PBEsol predicts that MnIrPtGa (space group I-4m2) has a lattice constant a of 3.970 Å and a lattice constant c of 7.036 Å. HSEsol predicts that EuFCl (space group P4/nmm) has a calculated band gap of 2.51 eV. GAM predicts that Mn6Nb3TaTi2 (space group #107) (remark: doubtful: it includes the strain energy of another functional's geometry) has an energy of mixing from TiNb2Mn3 and TiTa2Mn3 in the P4/mmm structure of 0.664 meV/atom. r2SCAN predicts that CrPdAgAu (space group Pmmm) has a volume of 16.2 Å³/atom. PBEsol gives the (110) facet of ZnAgSr2 (space group #123) (5.4-Å-thick slab) a surface energy of 0.55 J/m2. r2SCAN+D3(BJ)-ATM gives InPt2Sr2 (space group #15) a density of states within about 0.2 eV of the Fermi level of 0.343 states/eV per atom. PBEsol gives the (101) surface of U2SbN2 (space group I4/mmm) (10.9 Å film) a magnetic moment of 0.60 μB/atom. optB86b-vdW predicts that InPd3Mg3 (space group #166) has a density of states within about 0.4 eV of the Fermi level of 0.360 states/eV per atom. r2SCAN predicts that the (100) surface of SrIrSi (space group P4/nmm) (6.1 Å film) has a surface energy of 1.18 J/m2. PET-OMAD-S (machine-learned potential) predicts that the (110) facet of AlAg2Pd2 (space group #139) (4.1-Å-thick slab) has a surface energy of 1.38 J/m2. HSE06 gives substitutional germanium on the silicon site (Ge(Si)) in A15 Nb3Si (space group #223) (site fraction 1/8) a density of states within about 0.4 eV of the Fermi level of 0.840 states/eV per atom. LDA gives Mo3S4Te2 (space group #8) a volume of 19.4 Å³/atom. PBEsol gives Zn2MgN2 (space group #164) a volume of 10.8 Å³/atom. r2SCAN gives the (10-10) facet of Zn3CuNb2 (space group #194) (8.7-Å-thick slab) a calculated band gap of 0.00 eV. HSE06 gives substitutional magnesium on the lead site (Mg(Pb)) in PbSe2 (space group #140) (site fraction 1/8) a calculated widest gap near the Fermi level of 0.487 eV and a calculated gap between filled and empty levels of 0.487 eV. HSE06 gives GaAlFe2K2H12 (space group #5) (remark: doubtful: it includes the strain energy of another functional's geometry) an energy of mixing from KFeAlH6 and KFeGaH6 in the P312 structure of -0.169 meV/atom. PBEsol gives Bi3Zn2Ba4Sb (space group #8) a formation energy of -0.76 eV/atom. DSH predicts that defect wurtzite HC2N3 has a calculated widest gap near the Fermi level of 7.143 eV and a calculated gap between filled and empty levels of 7.143 eV. HSE12s gives the (010) surface of SrLaGa2 (space group P21/m) (8.7 Å film) a density of states within about 0.2 eV of the Fermi level of 0.762 states/eV per atom. PET-OMat-S (machine-learned potential) gives a neutral Ta vacancy (site 1 of 3) in Ta5WMo6 (space group Immm) (24-atom cell, from the pure elements) a formation energy of 4.35 eV. HSE06 predicts that the (001) facet of MnBiO3 (space group #62) (8.1-Å-thick slab) has a largest spin moment on one atom of 3.494 μB. MACE-MPA-0 (machine-learned potential) predicts that Sc3Pt2Ga (space group Immm) has a volume of 19.0 Å³/atom. HSE06 gives a neutral germanium vacancy (V(Ge)) (site 1 of 4) in Sn3Ge4SeTe6 (space group #8) (cell size N_atoms = 42) a calculated widest gap near the Fermi level of 0.298 eV and a calculated gap between filled and empty levels of 0.000 eV. r2SCAN predicts that Mg5Sc3 (space group I4/mmm) has a formation energy of -0.05 eV/atom. BEEF-vdW gives AlGa4Cu3La2 (space group #115) a density of states within about 0.4 eV of the Fermi level of 0.486 states/eV per atom. PBEsol predicts that Al4CuNi2 (space group #8) has a volume of 13.1 Å³/atom. LDA predicts that the (001) facet of Mo2Nb2Zr (space group #63) (4.7-Å-thick slab) has a density of states within about 0.2 eV of the Fermi level of 1.238 states/eV per atom. HSE06 predicts that Zr substituting for Bi (site 2 of 3) in Bi3SbTe6 (space group P21/m) (1 in 12) (remark: doubtful: it includes the strain energy of another functional's geometry) has a substitution energy of -1.66 eV. PBEsol predicts that the (111) facet of MoO2 (space group #225) (8.5-Å-thick slab) (remark: doubtful) has a work function of 4.74 eV. When MoO2 (P21/c) is measured, the work function is 5.9 eV (photoemission spectroscopy). HSE06 predicts that the (11-20) facet of GaNiTlF6 (space group #149) (5.2-Å-thick slab) has a largest spin moment on one atom of 1.760 μB. r2SCAN+rVV10+SOC gives the (001) facet of Al2CoY (space group #63) (10.5-Å-thick slab) a calculated band gap of 0.00 eV. HSE06 predicts that AlSr2Te4 (space group #11) (remark: doubtful: it includes the strain energy of another functional's geometry) has a formation energy of -1.27 eV/atom.